Formula; Symmetry; Method; Result
CaInCl₃; Cmcm, no. 63; vdW-DF-cx; formation energy -2.1 eV per atom
Li₃TlI₄; Cmmm, no. 65; r2SCAN+D3(BJ); volume 31 Å³ per atom